Formula, Space group, Case, Theory, Remark, Result, experiment
BiGaO3, R3c, -, r2SCAN+rVV10, -, heat of formation -1.72 eV atom⁻¹, -
NaTl2LuF6, I4/m, -, HSE06 hybrid DFT, -, average volume per atom 17.5 Å3/atom, -
CsTl2GaF6, P-1, -, HSE06 hybrid DFT, -, heat of formation -2.46 eV atom⁻¹, -
PdClF, Pmn21, -, r2SCAN meta-GGA, -, "maximum atomic magnetic moment μ_max 1.12 Bohr magnetons; saturation magnetization 0.00 T; lowest energy among non-FM spin configurations, referenced to FM -148 meV per magnetic atom", -
CoUO4, Imma, -, r2SCAN+U, -, density ρ 8.12 g/cm3; signed distance to the hull of all other phases (positive above) -26 meV per atom, -
V2Ni21B6, Fm-3m, -, r2SCAN meta-GGA, the magnetic order is undecided, total magnetic moment per atom 0.02 μ_B/atom, -
FeP2O6, C2/c, -, r2SCAN+U, -, calculated E_g 3.28 eV, -
KMnCl4, P21/c, -, r2SCAN+U+rVV10, -, calculated E_g 1.04 eV, -
zinc manganite, I41/a, "double counting: following, kelvin: 600", "PBEsol+DMFT at 600 K, paramagnetic", -, paramagnetic DMFT band gap 1.7 eV; largest PM-state long-lived site magnetic moment along one axis calculated with DMFT 3.9 Bohr magnetons; largest DMFT instantaneous local moment m_inst along the spin quantisation axis 3.97 Bohr magnetons, "ZnMn2O4 (spinel, I41/amd): band gap = 1.7 eV (p-type)"
SrNi(CN)2, I41/amd, -, r2SCAN meta-GGA, -, total magnetic moment per atom 0.00 μ_B/atom, -
La2NiRuO6, P21/c, -, r2SCAN meta-GGA, -, exchange splitting of the conduction band minimum 0.00 eV, -
ZrTi2Sb3, P63/mmc, -, r2SCAN meta-GGA, -, heat of formation -0.64 eV atom⁻¹, -
Cs2KMnO4, Pmn21, -, r2SCAN+U, the magnetic order is undecided, total magnetic moment per atom 0.00 μ_B/atom, -
NiAs-type titanium monotelluride, P63/mmc, -, r2SCAN meta-GGA, -, density ρ 6.82 g/cm3; signed distance to the hull of all other phases (positive above) 132 meV per atom; atomisation energy per atom 4.16 eV atom⁻¹; electronic density of states at the Fermi level N(E_F) 0.75 per eV per atom, -
LuYAc2S6, P21/c, -, r2SCAN meta-GGA, -, calculated E_g^dir 2.92 eV, -
LiGaRh4O8, F-43m, -, r2SCAN meta-GGA, -, average voltage for full Li extraction 3.99 V, -
V2NiGa, Ama2, -, r2SCAN meta-GGA, -, total magnetic moment per atom 0.00 μ_B/atom, -
NaNb2Se4, P3m1, -, r2SCAN+rVV10, -, heat of formation -1.09 eV atom⁻¹, -
KNdTe4, P4/nbm, -, DFT (PBE), 4f moments left out, total magnetic moment per atom 0.00 μ_B/atom, -
Ca2CoFeO6, P21/c, -, r2SCAN+U, -, density ρ 4.54 g/cm3; signed distance to the hull of all other phases (positive above) 44 meV per atom; electronic density of states at the Fermi level N(E_F) 0.02 per eV per atom, -
CuNbS2, P63mc, -, r2SCAN meta-GGA, -, total magnetic moment per atom 0.00 μ_B/atom, -
NaV2HSe2, C2/m, transition: Néel, "r2SCAN linear response, mean field", -, mean-field Néel temperature T_N from linear-response theory 1618 K, -
Ac5SbSe4, C2/m, -, r2SCAN+rVV10, -, "mean binding energy of fluorine in the interstices 5.50 eV atom⁻¹; relative volume change on filling with fluorine 4.0 %; ΔE vs. competing phases (F-filled host) 93 meV per atom; average binding energy E_b of the fluorine filling the structure 5.50 eV; unsigned volume change on fluorine uptake, per atom taken up 6.6 Å^3; fluorine atoms accommodated per host formula unit 2", -
DyAuSi, P63mc, -, r2SCAN meta-GGA, -, energy released on O2 uptake 9.91 eV per molecule; first-step O2 uptake by mass 1.5 %, -